Computed values

Task: estimate the r2SCAN+rVV10 result for AlInGa4SeS5 (Cm) (remark: doubtful: it includes the strain energy of another functional's geometry).
Answer: energy of mixing from In2Ga4SeS5 and Al2Ga4SeS5 in the Cm structure -0.971 meV/atom